First-principles data

DFT-LDA run on cubic CoCu in Pm-3m finished: total magnetic moment per atom = 0.7 μ_B/atom